Simulation summary

Bromine on the selenium site (site 2 of 4) in HfSnS2Se2 [P3m1] (1 of 16 replaced) was studied in r2SCAN+D3(BJ)-ATM, where its substitution energy E_sub equals -0.33 eV.